Calculated properties

Task: estimate the PBEsol result for SrCdWMoO8 [I-4, tetragonal].
Answer: K0 84 GPa

Task: estimate the PET-MAD-S 1.6 (machine-learned potential) result for SrCdSi [P63/mmc, hexagonal].
Answer: K0 49 GPa

Task: estimate the PET-OMat-S (machine-learned potential) result for aluminum niobate [F-43m, cubic].
Answer: K0 91 GPa

Task: estimate the PET-MAD-S 1.6+D3(BJ) (machine-learned potential) result for AlSiS3 [C2/m, monoclinic] (remark: doubtful: it relaxed to a cell whose proportions differ from the given one's by over 8%).
Answer: K0 34 GPa

Q: What does PBEsol give for BaCuSn3 [I4mm]?
A: The K0 is 56 GPa.

Task: estimate the SevenNet-0 (machine-learned potential) result for Hf4AgCu [P4/mmm, tetragonal].
Answer: K0 121 GPa

Task: estimate the PBEsol result for Ta2Cr [P4/nmm].
Answer: K0 218 GPa

Q: What does PET-MAD-S 1.6 (machine-learned potential) give for BaCuAgSnS3Se [P1, triclinic]?
A: The K0 is 36 GPa.

Task: estimate the PBEsol result for ThOsH6 [R-3m, rhombohedral].
Answer: K0 111 GPa

Q: What does PET-OMAD-S (machine-learned potential) give for Cu2GaBS4 [I-4, tetragonal]?
A: The K0 is 99 GPa.

Q: What does SevenNet-0 (machine-learned potential) give for Zr2MgAl [Pmmm, orthorhombic] (remark: doubtful: it relaxed to a cell whose proportions differ from the given one's by over 8%)?
A: The K0 is 79 GPa.

Q: What does MACE-MPA-0 (machine-learned potential) give for TaPd5 [C2/m, monoclinic]?
A: The K0 is 198 GPa.

Task: estimate the PET-OMat-S (machine-learned potential) result for YZrGe [P4/nmm, tetragonal].
Answer: K0 76 GPa

Q: What does r2SCAN give for ZrAuAl [F-43m]?
A: The K0 is 128 GPa.

Task: estimate the HSE06 result for CdY3N [Pmmm].
Answer: K0 67 GPa

Q: What does PBEsol give for La2SbTe [R-3m]?
A: The K0 is 59 GPa.

Q: What does MACE-MPA-0 (machine-learned potential) give for Ni2NbPO7 [Cm] (remark: not the ground state)?
A: The K0 is 120 GPa.

Q: What does MACE-MPA-0 (machine-learned potential) give for BeCa2O3 [Imm2, orthorhombic] (remark: doubtful)?
A: The K0 is 122 GPa.

Q: What does HSE06 give for B2NP [Pmn21, orthorhombic]?
A: The K0 is 237 GPa.

Task: estimate the PET-MAD-S 1.6 (machine-learned potential) result for ordered Mg0.5Hg0.25Zn0.25Te [R3m, rhombohedral].
Answer: K0 38 GPa

Q: What does SevenNet-0 (machine-learned potential) give for Ca3As2P [P-62m]?
A: The K0 is 48 GPa.

Q: What does PBEsol give for In2PSb [C2/m]?
A: The K0 is 66 GPa.

Task: estimate the PBEsol result for MgYFe4 [F-43m].
Answer: K0 106 GPa

Task: estimate the LDA result for BaSrAlNbO6 [F-43m, cubic].
Answer: K0 191 GPa